Simulation summary

Hf₂ZrN₄ (Pnma); DFT-r2SCAN; density: 10.29 g/cm³; energy above competing phases: 56 meV/atom; cohesive energy: 7.17 eV/atom
cadmium ferrite (CdFe₂O₄); DFT-r2SCAN; density: 5.79 g/cm³; energy above competing phases: 46 meV/atom; cohesive energy: 4.63 eV/atom [experimental value: density = 5.76 g/cm³ (spinel, X-ray density)]
Cu₂MgGeTe₄ (I4̄2m); r²SCAN+rVV10; density: 5.43 g/cm³; energy above competing phases: 31 meV/atom; cohesive energy: 3.31 eV/atom
Na₂SiS₃ (Cc); r²SCAN+rVV10; density: 2.16 g/cm³; cohesive energy: 3.88 eV/atom
Pb₂Se₃ (P3̄m1); rev-vdW-DF2; density: 7.71 g/cm³; energy above competing phases: 176 meV/atom; states at Fermi level: 0.43 per eV per atom
NiAs-type VP; DFT-r2SCAN; density: 4.85 g/cm³; energy above competing phases: -69 meV/atom; cohesive energy: 4.94 eV/atom; states at Fermi level: 0.38 per eV per atom [experimental value: density = 5 g/cm³ (hexagonal, theoretical density)]
InSbSe (P3̄m1); r²SCAN+rVV10; density: 5.54 g/cm³; energy above competing phases: 27 meV/atom; cohesive energy: 3.12 eV/atom
BaV₃O₈ (P2₁/m); DFT-r2SCAN; density: 4.30 g/cm³; energy above competing phases: -14 meV/atom; cohesive energy: 6.04 eV/atom